r2SCAN+U gives Mn15O20Br6 in Fm-3m (at 300 K) (remark: These force constants put the top of the spectrum at 667 cm⁻¹, where frozen waves give 708, so the fit is doubtful) an upper cut-off frequency enclosing 50% of the integrated spectral thermal conductivity κ(ω) of 57 1/cm and an upper cut-off frequency enclosing 90% of the integrated spectral thermal conductivity κ(ω) of 173 1/cm.
r2SCAN meta-GGA gives ytterbium oxysulfide in P-3m1 (evaluated at temperature T = 600 K) an upper cut-off frequency enclosing 50% of the integrated spectral thermal conductivity κ(ω) of 67 1/cm and an upper cut-off frequency enclosing 90% of the integrated spectral thermal conductivity κ(ω) of 134 1/cm.